crystal & system & theory & remark & result \\
\hline
Al substituting for Co at the Σ9 (221)[1-10] symmetric tilt grain boundary in fluorite CoSi2 & substitutional at the most compressed Co site, one solute per 1.27 nm² & r2SCAN & not checked against measurements & segregation energy relative to a substitutional site in bulk CoSi2 (negative = favorable segregation) 0.14 eV \\
neighbouring Sb_B + V_N pair in unsupported monolayer h-BN & - & rev-vdW-DF2 & - & stable defect charge q (EF = midgap) 0.00 e \\